First-principles data

Mo5CrGe2 (P-4m2)
functional: SevenNet-l3i5 (machine-learned potential)
E_f: -0.15 eV/atom